Simulation summary

## layered hexagonal (held flat) GaN with Mg on 25% of the cation sites and Ge on 25% of the cation sites, stress-free, one quasi-random Ga24Mg12Ge12N48 cell
DFT (r2SCAN) results
remark: not checked against measurements
energy relative to the wurtzite phase: 386.9 meV per formula unit

## gaseous formic acid (HCOOH), C atom (bonded to H and 2 O), molecule in isolation
all-electron r²SCAN ΔSCF on r²SCAN+rVV10 geometries results
core-level C 1s binding-energy shift (relative to C bonded to 4 H in gaseous CH4): 4.83 eV

## HCOO on EtCp-precovered Ir(111) (1.2 EtCp/nm²), 1.61 nm² surface supercell
rev-vdW-DF2 results
remark: this method missed its lab check on clean surfaces; the clean surface's cell may differ in width
change in adsorption energy from the clean surface (positive if weaker): -0.06 eV

## Al(N(CH3)2)3Cl adsorbed on Al/Cu-terminated θ-CuAl2(101)
RPBE//rev-vdW-DF2 results
remark: the same calculation in rev-vdW-DF2 missed its lab check; the surface itself rearranges
formation energy (against Al(s), CH4(g), NH3(g), HCl(g) and H2(g)): 4.87 eV

## the reaction Mo(PhMe)* → Mo* + PhMe* on Mo(110)
harmonic transition-state theory on rev-vdW-DF2 results
remark: this method missed its lab check on barriers; an adsorbate's ring lies on the surface, and has nearly left its metal
log10 of the forward rate constant in s⁻¹ (200 °C): 8.7
log10 of the forward rate constant in s⁻¹ (300 °C): 9.5
log10 of the forward rate constant in s⁻¹ (400 °C): 10.0

## surface reaction Si<sub>2</sub>H<sub>6</sub>(ads) → 2 SiH<sub>3</sub>(ads) on Si-terminated NiSi<sub>2</sub>(111) with 1.7 PF<sub>3</sub> per nm² coadsorbed, 1.15 nm² surface supercell
r²SCAN+rVV10//rev-vdW-DF2 results
remark: the same calculation in rev-vdW-DF2 missed its lab check on clean surfaces' barriers; an adsorbed state may be short-lived; only an estimate, as no saddle converged
reverse activation barrier from the separately adsorbed products: 2.06 eV

## Ru (Fm-3m), under negative hydrostatic pressure
DFT-PBEsol results
remark: past the first instability in r2SCAN
hydrostatic tensile stress (at 16% mean linear strain): 49.8 GPa
hydrostatic tensile stress (at 18% mean linear strain): 48.6 GPa

## atomic I adsorbed on Si-terminated PtSi(011) (axes b < a < c) precovered with 3.8 CH<sub>3</sub> per nm², 1.58 nm² surface supercell
rev-vdW-DF2 results
net Bader charge on the adsorbate: -0.45 e
work function change on adsorption: 0.14 eV
highest harmonic wavenumber of the adsorbate: 127 cm-1

## HF-mediated splitting of the Zr–O bond in the Zr(OSiH<sub>3</sub>)<sub>2</sub>(OH)-OSiH<sub>3</sub> cluster model of zirconium silicate in aqueous media, 3 extra explicit H2O, [etchant] = 1 M, incoming ligand coordinates to the metal first
ωB97M-V/SMD//B3LYP-D4 results
remark: this method missed its lab check; includes the metal's uptake of water; the metal may hold too few waters; forms with a further bridge, which can be much lower, were left out
electronic energy of the product complex relative to the separated reactants: -117.4 kJ/mol

## 3C-GaP, substitutional Cl on the P site (Cl<sub>P</sub>), 1 x 10^20 uncharged defects per cm³ at 300 K, chlorine relaxed away from the ideal site, within the RTA
HSE06 (partly with r²SCAN force constants) + T-matrix and Boltzmann transport results
remark: the same calculation in r2SCAN missed its lab check; rough, as an atom is too loosely held to be harmonic
phonon frequency (below which 50% of the heat is carried): 1.0 THz
phonon mean free path (below which 50% of the heat is carried): 510 nm

## [In(CH<sub>2</sub>N<sub>5</sub>)<sub>2</sub>(OH)(H<sub>2</sub>O)<sub>3</sub>] in water, distorted octahedral, singlet, ligand bound by 2 ring N; ligand, in any protonation state: 5-aminotetrazolate
B3LYP-D4/C-PCM with no outer waters results
O-H bond length of the most positive H: 0.972 Å
zero-point energy: 510.5 kJ/mol
coordination number of In: 6

## α-cristobalite SiO<sub>2</sub>(101) terminated by 4.9 non-geminal single silanol groups per nm², reaction O-SiH(NMe2)2* + O3 → O-SiH(NMe2)(NMeCH2-OOOH)* (oxidant's insertion; following O-H* + SiH(NMe2)3 → O-SiH(NMe2)2* + HNMe2; the grafted Si is bonded to one O of the surface), surface cell area 1.63 nm²
HSE06-D3(BJ)//r²SCAN+rVV10 results
remark: not checked against measurements; a higher saddle may lie on the way; one determinant describes ozone poorly; the saddle covers only a later part of the step; the saddle covers only part of the step; the saddle may be that of another motion
reverse barrier: 0.99 eV